First-principles data

r2SCAN+D3(BJ) predicts that a V_W^{×} center (site 1 of 2) in W3MoSi8 (P2/m) (24-atom simulation cell, with respect to the elemental phases) has a formation energy E_f of 3.75 eV.

r2SCAN+rVV10 gives a neutral Se vacancy (next to 3 Nb) in NbWSe4 (P-6m2) (24-atom cell, from the pure elements) a formation energy E_f of 2.44 eV.